Calculated properties

Mn2CoNi2 (I4mm) was studied in MACE-MPA-0 (machine-learned potential), where its formation energy equals 0.01 eV/atom. Zr2Sn3S5Se5 (P3m1) was studied in DFT-LDA, where its formation energy equals -0.93 eV/atom.